We ran PBE on rhombohedral Li₇BiO₆ (R3) (remark: doubtful: it includes the strain energy of another functional's geometry) and found that its formation energy per atom is -1.7 eV atom⁻¹.